DFT results

Cu2O5Sr2 (Pbam), ε_[001] = -2%, uniaxial
functional: DFT-HSE06
energy relative to the unstrained structure: 3.260 meV per atom
σ (uniaxial, tension positive): -4.289 GPa

Al5In2P5Sb2 (R3m), ε_[11-20] = +1.5%, uniaxial
functional: PET-OMat-S (machine-learned potential)
energy relative to the unstrained structure: 1.417 meV per atom
σ (uniaxial, tension positive): 1.229 GPa

CaP2Pd4Si2Y (P4mm), ε_[110] = +2%, uniaxial
functional: PET-OMat-S (machine-learned potential)
energy relative to the unstrained structure: 1.585 meV per atom
σ (uniaxial, tension positive): 1.387 GPa

TlCuO2 (P63/mmc), +3% biaxial strain in the (0001) plane, other dimensions held
functional: DFT-PBEsol
energy relative to the unstrained structure: 13.44 meV per atom
average in-plane stress (tensile positive): 4.643 GPa